DFT results

Task: estimate the harmonic transition-state theory on r2SCAN+rVV10//rev-vdW-DF2 result for the fragmentation of adsorbed CH3NC(CH3)NCH into CH3NC(CH3)N and CH adspecies on Al-terminated NiAl(100) (remark: the same calculation in rev-vdW-DF2 missed its lab check on barriers).
Answer: base-10 logarithm of the forward reaction rate constant in s⁻¹ at 200 °C 6.6, base-10 logarithm of the forward reaction rate constant in s⁻¹ at 300 °C 7.7, base-10 logarithm of the forward reaction rate constant in s⁻¹ at 400 °C 8.5 and log10 of the reverse rate coefficient in s⁻¹ per surface site at 300 °C, for unit coverages of the reacting species -5.5